According to HSE06 hybrid DFT, B replacing Zn (site 2 of 2) in Zn3Ta2O8 in C2/c, No. 15 (1/6 substitution) has a substitution energy of 1.22 eV.
According to DFT (PBEsol), Sn replacing Al (site 1 of 2) in ordered In0.6Al0.4P in Cm, No. 8 (1/6 substitution) has a substitution energy of 1.49 eV.
At the r2SCAN meta-GGA level, Cd replacing Zn in MgAuZn2 in I4/mmm, No. 139 (1/16 substitution) shows a substitution energy of 0.25 eV.
At the r²SCAN+rVV10 level, a B substitutional in 2H-Ge (1/48 substitution) (remark: doubtful) shows a substitution energy of 0.69 eV.
At the r2SCAN meta-GGA level, H replacing N in pyrite-type PdN2 (1/32 substitution) (remark: doubtful) shows a substitution energy of 0.78 eV.
According to HSE06 hybrid DFT, F replacing S (next to 1 Mo and 2 W) in WMoS2Se2 in Pmm2, No. 25 (1/8 substitution) (remark: doubtful: it includes the strain energy of another functional's geometry) has a substitution energy of -0.24 eV.
According to MACE-MPA-0 (machine-learned potential), Lu replacing Nb in WC-type NbN (1/18 substitution) has a substitution energy of 0.20 eV.
According to SevenNet-l3i5 (machine-learned potential), Cr replacing Fe in Y2FeIr4P3 in P-4m2, No. 115 (1/4 substitution) has a substitution energy of -0.01 eV.
According to r²SCAN+rVV10, Se replacing S (site 3 of 4) in WSnS4 in P-3m1, No. 164 (1/24 substitution) has a substitution energy of 0.34 eV.
According to HSE06 hybrid DFT, S replacing Se (site 1 of 3) in Cd5HgSe3Te3 in P3m1, No. 156 (1/9 substitution) (remark: doubtful: it includes the strain energy of another functional's geometry) has a substitution energy of 0.15 eV.
According to rVV10, Lu replacing Sn in 4H-SnS2 (1/8 substitution) has a substitution energy of -2.65 eV.
At the DFT-LDA level, Ca replacing Sn in alpha-SnS in Pnma, No. 62 (1/16 substitution) (remark: doubtful: it includes the strain energy of another functional's geometry) shows a substitution energy of -3.03 eV.
According to DFT-LDA, Sn replacing Ga (site 1 of 7) in Ga7P2Sb5 in Cm, No. 8 (1/21 substitution) (remark: doubtful: it includes the strain energy of another functional's geometry) has a substitution energy of 1.08 eV.
According to HSE06+D3(BJ), In replacing Cd (site 1 of 2) in MgCd2Sn3O6 in P1, No. 1 (1/4 substitution) (remark: doubtful: it includes the strain energy of another functional's geometry) has a substitution energy of 0.93 eV.
At the HSE06 hybrid DFT level, Si replacing As (site 2 of 5) in Ga2Al4As5Sb in Cm, No. 8 (1/15 substitution) (remark: doubtful: it includes the strain energy of another functional's geometry) shows a substitution energy of 2.26 eV.
According to MACE-MPA-0 (machine-learned potential), Sb substituting for Ge in Mg3IrGa3Ge2 in P31m (1 in 6) has a substitution energy of 0.01 eV.